Simulation summary

orthorhombic LaLuO3
functional: DFT-r2SCAN
lattice thermal conductivity along the a axis at 300 K from the Boltzmann transport equation with r2SCAN: 2.82 W/(m K)
κ_L along b at 300 K (r2SCAN, phonon BTE): 2.82 W/(m K)
κ_L,c(300 K) from DFT (r2SCAN) + phonon BTE: 2.65 W/(m K)
r2SCAN BTE mean free path Λ_50 at 50% thermal conductivity accumulation at 300 K: 36.0 nm
isotopically pure average lattice thermal conductivity at 300 K (r2SCAN, BTE): 2.77 W/(m K)
proportion of heat-carrying phonon scattering due to four-phonon interactions in an r2SCAN BTE calculation at 300 K: 19.6 %

Sr4Nb3O10 (I4/mmm)
functional: DFT-r2SCAN
polarised reflectance contrast ΔR at 633 nm: 31 points
average interband ε_2 from 800 to 2500 nm: 9.3
average C_abs/V of a small sphere in water (λ = 700–1350 nm): 51.0 μm² per μm³
average C_abs/V of a small sphere in water (λ = 400–700 nm): 6.5 μm² per μm³

Fe7Ni3 (No. 12), (20-1) face
functional: DFT-r2SCAN
γ_surf: 2.41 J/m²

TaMn2Pd9 (No. 123)
functional: DFT-r2SCAN
remark: the magnetic order is undecided
highest magnetic moment on any atom: 4.21 Bohr magnetons
magnetisation μ_0M: 0.00 T
Fermi-level spin polarization magnitude: 0.00 %
energy of the lowest non-ferromagnetic order relative to the ferromagnetic state: -3 meV per magnetic atom